Computed values

Compound & Symmetry & System & Functional & Remark & Result \\
\hline
formation of Mo(NH$_2$)F$_3$* and F* from Mo(NH$_2$)F$_4$* on the Mo/N-terminated β-Mo$_2$N(001) slab & - & - & rev-vdW-DF2 & - & breaking Mo-F bond distance at the TS 3.09 Å; abs(ν$_{imag}$) at the TS, rigid slab 115 cm⁻¹; Bader charge on the adsorbate in the transition state (net) -1.51 e; ZPE(TS) − ZPE(reactant state) -0.03 eV \\
aqueous Si(OSiH$_3$)$_3$-OSiH$_3$ + F⁻ reaction (Si–O cleavage, SiO$_2$ cluster model) & - & 3 further explicit waters, etchant at 1 mol/L, associative path & B3LYP-D4/C-PCM & this method missed its lab check & free energy difference at 25 °C between the two points that fix the ωB97M-V barrier (upper minus lower) 95.8 kJ mol⁻¹ \\
Ti2PbC & P63/mmc & (11-20) top surface, current in that plane and perpendicular to [1-100], single crystal with fully diffuse surfaces & r²SCAN + a Boltzmann size-effect model & not checked against measurements; its bulk resistivity comes from a calculation that missed its lab check & resistivity of a 5 nm wide square wire at 295 K 116 uOhm cm; resistivity of a 10 nm wide square wire at 295 K 87.9 uOhm cm; resistivity of a 20 nm wide square wire at 295 K 72.5 uOhm cm \\
one Au atom on free-standing monolayer 1T-HfSe2 with one Se vacancy in the upper face & - & - & r²SCAN+rVV10 & not checked against measurements & top-to-bottom penetration barrier (E$_b$) from the as-landed adsorbed state 3.88 eV; E$_a$ for penetration of the sheet from below, from the landing site 0.76 eV \\
amorphous InGaZnO$_4$ with a low mass density of 4.75 g cm⁻³ & - & O atom (bonded to 2 Ga and 1 Zn; 2.93 Å from the defect) at interstitial H (charge -1; as H on metal; nearest metals Ga at 1.6 Å, In at 2.3 Å, Zn at 2.7 Å, Ga at 3.0 Å and Ga at 3.0 Å) & r²SCAN & not checked against measurements; a learned potential made the glass; usually not the lowest form at this charge; includes a lasting rearrangement of the glass; without the cell's charged background, about 0.2 eV higher per unit of positive charge; with the core hole its sign may differ & initial-state O 1s core-level binding energy shift relative to the O average in the defect-free film -0.14 eV; O 1s BE shift (initial state only, same atom, defective minus pristine) -0.05 eV \\
HfO$_2$ in the polar orthorhombic Pca2_1 phase & - & (011) film at -2% biaxial strain, uniform polarization reversal with oxygen crossing the cation planes, through Pbcm & r²SCAN+rVV10 & not checked against measurements & polarization reversal barrier 161.9 meV per formula unit; spontaneous polarization P$_s$ (half the switched charge along c) 66.5 μC cm⁻²; out-of-plane component of the spontaneous polarization (P$_s$) 47.9 μC cm⁻² \\
CoCl$_2$(10$\bar{1}$4) + 1 CoCl$_2$ unit & - & reaction Co* + 2 Cl* + pyridine(g) → CoCl2(py)(g) (py = pyridine) at the added Co atom (originally bonded to 4 Cl), 1.49 nm² cell & HSE06-D3(BJ)//r²SCAN+rVV10 & not checked against measurements & overall reaction energy, normalized per atom removed 0.04 eV \\
reaction Al(N(CH3)2)(CH3)2* → Al(N(CH3)2)(CH3)* + CH3* on Al-terminated γ-TiAl(110) & - & - & r²SCAN+rVV10//rev-vdW-DF2 & this method puts whole depositions too far uphill; the slab's lower magnetic state isn't used & energy of reaction with all species adsorbed separately 0.02 eV \\